First-principles data

| compound | case | functional | remark | result |
|---|---|---|---|---|
| isolated neutral Al–Ge atom pair | lowest electronic state found, head-on collision, vs. center-of-mass energy | scalar-relativistic PBE0 | not checked against measurements | distance of closest approach (at 1000 eV) 0.4674 Å; distance of closest approach (at 3000 eV) 0.3105 Å |
| isolated neutral H–Bi atom pair | lowest electronic state found, head-on collision, vs. center-of-mass energy | scalar-relativistic ωB97M-V | not checked against measurements | distance of closest approach (at 300 eV) 0.3903 Å; distance of closest approach (at 1000 eV) 0.2321 Å; distance of closest approach (at 3000 eV) 0.1349 Å |
| isolated neutral Si–Sr atom pair | lowest electronic state found, head-on collision, vs. center-of-mass energy | scalar-relativistic PBE0 | not checked against measurements | distance of closest approach (at 1000 eV) 0.515 Å; distance of closest approach (at 3000 eV) 0.3376 Å |
| isolated neutral Mg–Mn atom pair | lowest electronic state found, head-on collision, vs. center-of-mass energy | scalar-relativistic CCSD(T) | not checked against measurements | distance of closest approach (at 300 eV) 0.638 Å; distance of closest approach (at 1000 eV) 0.4244 Å; distance of closest approach (at 3000 eV) 0.2771 Å |